At the DD-r2SCANH level, LiMgCl₃ (space group R3̄, #148) shows a calculated energy band gap of 9.13 eV.